r²SCAN run on Sc5HfAl6 (Immm) finished: cell volume per atom = 19.0 Å3/atom
r²SCAN run on RhPt4 (No. 166) finished: cell volume per atom = 15.1 Å3/atom
r²SCAN run on Ba2TaMoN5 (No. 36) finished: cell volume per atom = 16.7 Å3/atom
r²SCAN run on Sr6Ga3O (No. 36) finished: cell volume per atom = 34.9 Å3/atom
r²SCAN run on Ca2SeF2 (No. 139) finished: cell volume per atom = 17.5 Å3/atom
r²SCAN run on Ca2AuGa4Al3 (No. 115) finished: cell volume per atom = 19.9 Å3/atom
r²SCAN run on CuAu2Zn3 (No. 65) finished: cell volume per atom = 14.7 Å3/atom
r2SCAN+rVV10 run on Bi2MgMnSe4Br2 (No. 12) finished: cell volume per atom = 25.9 Å3/atom